Boltzmann equation in r2SCAN+U run on rhombohedral Ni17 O24 Se2 Zn1 (R-3m), temperature: 300 finished: mode-averaged phonon linewidth normalized by frequency at 300 K in r2SCAN with a Hubbard U correction = 1.6 %, κ_C/(κ_P + κ_C) at T = 300 K (r2SCAN+U phonon BTE) = 7.09 %
Boltzmann equation in r2SCAN+U run on rhombohedral Cr19 Nd1 O48 (R3), temperature: 300 finished: mode-averaged phonon linewidth normalized by frequency at 300 K in r2SCAN with a Hubbard U correction = 4.4 %
Boltzmann equation in r2SCAN+U run on La3Ni2TaO9 (P21/c), temperature: 300 finished: mode-averaged phonon linewidth normalized by frequency at 300 K in r2SCAN with a Hubbard U correction = 2.7 %, relative coherence contribution to the lattice thermal conductivity at 300 K (r2SCAN+U) = 22 %
Boltzmann equation in r2SCAN+U run on monoclinic Cu3 O19 Ta7 (P2_1/m), temperature: 300 finished: mode-averaged phonon linewidth normalized by frequency at 300 K in r2SCAN with a Hubbard U correction = 5.8 %, κ_C/(κ_P + κ_C) at T = 300 K (r2SCAN+U phonon BTE) = 43.10 %
Boltzmann equation in r2SCAN+U run on orthorhombic Ca1 O5 V2 (Pmmn), temperature: 300 finished: mode-averaged phonon linewidth normalized by frequency at 300 K in r2SCAN with a Hubbard U correction = 1.6 %, κ_C/(κ_P + κ_C) at T = 300 K (r2SCAN+U phonon BTE) = 4.73 %
Boltzmann equation in r2SCAN+U run on trigonal Li6 Mg7 Ni12 O27 Ta2 (P-3m1), temperature: 300 finished: mode-averaged phonon linewidth normalized by frequency at 300 K in r2SCAN with a Hubbard U correction = 1.5 %
Boltzmann equation in r2SCAN+U run on triclinic O11 Si4 V2 (P1), temperature: 300 finished: mode-averaged phonon linewidth normalized by frequency at 300 K in r2SCAN with a Hubbard U correction = 1.1 %, κ_C/(κ_P + κ_C) at T = 300 K (r2SCAN+U phonon BTE) = 3.77 %
Boltzmann equation in r2SCAN+U run on TlCoPO4 (P21), temperature: 300 finished: mode-averaged phonon linewidth normalized by frequency at 300 K in r2SCAN with a Hubbard U correction = 7.5 %, relative coherence contribution to the lattice thermal conductivity at 300 K (r2SCAN+U) = 56 %
Boltzmann equation in r2SCAN+U run on Hf2MoO6 (Pbcn), temperature: 300 finished: mode-averaged phonon linewidth normalized by frequency at 300 K in r2SCAN with a Hubbard U correction = 1.4 %, κ_C/(κ_P + κ_C) at T = 300 K (r2SCAN+U phonon BTE) = 6.34 %
Boltzmann equation in r2SCAN+U run on Cu4ZnTa3O12 (R3), temperature: 300 finished: mode-averaged phonon linewidth normalized by frequency at 300 K in r2SCAN with a Hubbard U correction = 3.1 %, κ_C/(κ_P + κ_C) at T = 300 K (r2SCAN+U phonon BTE) = 26.36 %
Boltzmann equation in r2SCAN+U run on tetragonal cupric oxide (CuO) (P4/mbm), temperature: 300 finished: mode-averaged phonon linewidth normalized by frequency at 300 K in r2SCAN with a Hubbard U correction = 0.9 %, κ_C/(κ_P + κ_C) at T = 300 K (r2SCAN+U phonon BTE) = 0.69 %
Boltzmann equation in r2SCAN+U run on K2CuNpO6 (I4/m), temperature: 300 finished: mode-averaged phonon linewidth normalized by frequency at 300 K in r2SCAN with a Hubbard U correction = 8.9 %
Boltzmann equation in r2SCAN+U run on trigonal Co1 Cs1 Mn2 O6 (P-31m), temperature: 300 finished: mode-averaged phonon linewidth normalized by frequency at 300 K in r2SCAN with a Hubbard U correction = 0.7 %, κ_C/(κ_P + κ_C) at T = 300 K (r2SCAN+U phonon BTE) = 1.34 %
Boltzmann equation in r2SCAN+U run on monoclinic Mo1 O4 Ta1 (P2/c), temperature: 300 finished: mode-averaged phonon linewidth normalized by frequency at 300 K in r2SCAN with a Hubbard U correction = 1.1 %, κ_C/(κ_P + κ_C) at T = 300 K (r2SCAN+U phonon BTE) = 1.80 %